Computed values

Formula  Space group  Theory  Bulk resistivity times mean free path along the axis where the product is largest [×10⁻¹⁶ Ω m²]
YCuO3  P63cm  r2SCAN  824